Within r2SCAN+rVV10, the tetragonal (P42/nmc) phase of Hf0.5Zr0.5O2 doped with Ga on 6.25% of cation sites, with 1.56% of the O sites vacant for charge compensation (clamped to the polar phase's (111) plane at +2% biaxial strain, in its own lowest orientation, one quasi-random Hf15Zr15Ga2O63 cell) (remark: this method missed its lab check; the tetragonal cell is distorted, and is tetragonal only on average) is found to have an energy relative to the polar orthorhombic Pca2_1 film of 3.9 meV per formula unit.

Within r2SCAN+rVV10, non-polar orthorhombic (Pbcn) HfO2 with Si on 6.25% of the cation sites (clamped to the polar phase's (001) plane at -1% biaxial strain, in its own lowest orientation, one quasi-random Hf30Si2O64 cell) (remark: not checked against measurements) is found to have an energy relative to the polar orthorhombic Pca2_1 film of 34.6 meV per formula unit.

Hf0.5Zr0.5O2:La (6.25 cat%) in the monoclinic P21/c phase with compensating V_O on 1.56% of sites (clamped to the polar phase's (111) plane at +2% biaxial strain, in its own lowest orientation, one quasi-random Hf15Zr15La2O63 cell) was studied in r2SCAN+rVV10 (remark: not checked against measurements), where its energy relative to the polar orthorhombic Pca2_1 film equals -2.5 meV per formula unit.

Within HSE06 on r2SCAN+rVV10 geometries, polar orthorhombic (Pca21) ZrO2 with Ca on 3.12% of the cation sites and compensating vacancies on 1.56% of the O sites (clamped to the polar phase's (001) plane at -1% biaxial strain, in its own lowest orientation, one quasi-random Zr31CaO63 cell) (remark: not checked against measurements) is found to have an energy relative to the polar orthorhombic Pca2_1 film of 0.0 meV per formula unit.